First-principles data

| Compound | Symmetry | System | Theory | Remark | Result |
|---|---|---|---|---|---|
| carbon | - | substitutional nitrogen dopant in a sheet, 1 in 32 | RPBE | doubtful: the moment doesn't fit the electron count, so bands are partly filled on this k-mesh | net spin magnetic moment per cell 0.543 Bohr magnetons; maximum site-projected spin moment 0.037 Bohr magnetons |
| CdCl2-type nickel(II) chloride | - | selenium-for-chlorine substitution, under -2% of biaxial strain in the (0001) plane, 7.14% Se | rev-vdW-DF2 | - | net spin magnetic moment per cell 13 Bohr magnetons; maximum site-projected spin moment 1.407 Bohr magnetons |
| In6SbAs2P3 | P31m | Pb substituting for In (next to 1 As and 3 P), 16.7% Pb | DFT (PBEsol) | doubtful | net spin magnetic moment per cell 0.032 Bohr magnetons; maximum site-projected spin moment 0.003 Bohr magnetons |
| Ge3N4 | I-43d | neutral Ge vacancy, 28-atom cell | DFT (PBE) | - | net spin magnetic moment per cell 4 Bohr magnetons |
| rutile (titanium dioxide) | - | chlorine-for-oxygen substitution, 1 in 16 | DFT-LDA | doubtful | net spin magnetic moment per cell 0.486 Bohr magnetons; maximum site-projected spin moment 0.162 Bohr magnetons |
| B20 iron monosilicide | - | manganese-for-iron substitution, 12.5% Mn | DFT (PBEsol) | - | net spin magnetic moment per cell 1.001 Bohr magnetons; maximum site-projected spin moment 0.502 Bohr magnetons |
| Cu2InAlS4 | I-4 | cobalt-for-copper substitution (site 1 of 2), 1 in 8 | PBE+U | - | net spin magnetic moment per cell 1.999 Bohr magnetons; maximum site-projected spin moment 1.861 Bohr magnetons |
| Mg2TiSiO6 | R3 | Bi substituting for Ti, 1 in 4 | DFT (PBEsol) | - | net spin magnetic moment per cell 0.999 Bohr magnetons; maximum site-projected spin moment 0.176 Bohr magnetons |